Simulation summary

1. bromellite (BeO), B substitutional on Be neighboring a B substitutional on Be (B_Be–B_Be), q = 0: DFT-r2SCAN (remark: such values missed their lab check, which had only other elements) Be 1s XPS binding energy shift from the pristine host (initial-state approximation, one atom 3.0 Å away from the defect center) 0.26 eV, Be 1s XPS binding energy shift from the pristine host (initial-state approximation, one atom 3.3 Å away from the defect center) -0.07 eV, Be 1s XPS binding energy shift from the pristine host (initial-state approximation, one atom 4.0 Å away from the defect center) -0.64 eV, Be 1s XPS binding energy shift from the pristine host (initial-state approximation, one atom 4.5 Å away from the defect center) -0.79 eV